When LaY3In4(AsO4)8 (space group I-42m) is calculated with B3LYP, the total magnetic moment per atom is 0.0 μB/atom.

When CeZr11O24 (space group P1) is calculated with r2SCAN meta-GGA, the total magnetic moment per atom is 0.0 μB/atom.

We ran r2SCAN meta-GGA on Li4MgHg (space group P21/m) and found that its total magnetic moment per atom is 0.0 μB/atom.

We ran r2SCAN meta-GGA on Mg2Pd3Au (space group P2_1/m) and found that its total magnetic moment per atom is 0.0 μB/atom.

When Zr6Ga2C (space group P2_1/c) is calculated with r2SCAN meta-GGA (remark: the magnetic order is undecided), the total magnetic moment per atom is 0.1 μB/atom.

When FeSi3 (space group P2_1/m) is calculated with r2SCAN meta-GGA, the total magnetic moment per atom is 0.0 μB/atom.

When cubic NiP2 (space group Pa-3) is calculated with r2SCAN meta-GGA, the total magnetic moment per atom is 0.0 μB/atom.

When Sc17Mo3TcO36 (space group P1) is calculated with r2SCAN meta-GGA (remark: the magnetic order is undecided), the total magnetic moment per atom is 0.0 μB/atom.

When PbCeV2O8 (space group I-4) is calculated with r²SCAN+U, the total magnetic moment per atom is 0.0 μB/atom.

We ran HSE06 hybrid DFT on Ag16Ga8AlB7Se32 (space group I-4) and found that its total magnetic moment per atom is 0.0 μB/atom.

We ran r2SCAN meta-GGA on Na6Ag7 (space group R-3m) and found that its total magnetic moment per atom is 0.0 μB/atom.

We ran r²SCANh on Cu9Al27SbAs17Se18 (space group Pmm2) and found that its total magnetic moment per atom is 0.0 μB/atom.

We ran SCAN on LiTaO2 (space group P6_3/mmc) and found that its total magnetic moment per atom is 0.0 μB/atom.

We ran r²SCANh on Mg16OS15 (space group I-43m) and found that its total magnetic moment per atom is 0.0 μB/atom.

When CaSb2H2F14 (space group P2_1/c) is calculated with r2SCAN meta-GGA, the total magnetic moment per atom is 0.0 μB/atom.

We ran r2SCAN meta-GGA on Ir3S8 (space group R-3) and found that its total magnetic moment per atom is 0.0 μB/atom.